crystal, symmetry, theory, remark, result
cubic In2CuS4, Fd-3m, DFT (r2SCAN), -, ⟨q_Bader⟩(Cu) 0.69 e; ⟨q_Bader⟩(In) 1.42 e; ⟨q_Bader⟩(S) -0.88 e
monoclinic Au2Cu4Sr3, C2/m, DFT (r2SCAN), -, closest Cu–Cu contact distance 2.40 Å; first-neighbor distance r(Cu–Au) 2.58 Å; first-neighbor distance r(Sr–Cu) 3.22 Å
KAc2TaO6, C2/m, DFT (r2SCAN), -, number of 3p electrons per potassium atom in filled states 5.9; K 3p-band center vs. VBM (occupied states) -12.35 eV; number of 6d electrons per actinium atom in filled states 1.1; Ac 6d-band center vs. VBM (occupied states) -2.04 eV; number of 5f electrons per actinium atom in filled states 0.4; Ac 5f-band center vs. VBM (occupied states) -1.41 eV
triclinic Bi3O10P2, P-1, DFT (r2SCAN), -, number of 6s electrons per bismuth atom in filled states 1.7; Bi 6s-band center vs. VBM (occupied states) -7.93 eV; number of 6p electrons per bismuth atom in filled states 1.2; Bi 6p-band center vs. VBM (occupied states) -3.93 eV; number of 3p electrons per phosphorus atom in filled states 1.0; P 3p-band center vs. VBM (occupied states) -5.15 eV
monoclinic BiAc2LiO6, P2_1/c, r2SCAN+SOC, -, valence-band spin splitting 0.00 meV; valence-band spin-splitting strength αv 0.00 eV Å; CB spin splitting 0.00 meV; conduction-band spin-splitting constant α 0.00 eV Å
tetragonal Pd5VAs, P4/mmm, DFT (r2SCAN), -, computed energy gap 0.00 eV
monoclinic Pb2Tl2Se3, C2/m, r2SCAN+SOC, -, r2SCAN-calculated gap including spin-orbit effects 0.36 eV
Mg5Ga4Al4, I4/m, DFT (r2SCAN), "metallic, and in good metals electrons carry most of the heat", K/μ 2.59; longitudinal wave velocity 5.21 km/s; transverse elastic wave velocity vt 2.63 km/s; Debye sound velocity vD 2.95 km/s; Debye temperature TD 331 K; κ_min 0.83 W/m·K
tetragonal ZnAu2Ti, P4/mmm, DFT (r2SCAN), -, bulk modulus B 142 GPa
pyrochlore Sc2Si2O7, Fd-3m, DFT (r2SCAN), -, conduction-band effective mass 4.50 m₀
FeTaSe3, P21/m, r2SCAN+rVV10, -, Fe-site μ_spin magnitude (incl. SOC) 2.71 μB; Ta-site μ_spin magnitude (incl. SOC) 0.29 μB
tetragonal Ga3InCu4La2, P-4m2, DFT (r2SCAN), -, plasma frequency 4.76 eV; root mean square (RMS) electron velocity on the Fermi surface 5.39 ×10⁵ m/s; bulk resistivity × electron mean free path 12.7 ×10⁻¹⁶ Ω m²; lowest Drude plasma frequency 3.91 eV; largest intraband plasma frequency 5.14 eV; ρλ product along the best axis 10.9 ×10⁻¹⁶ Ω m²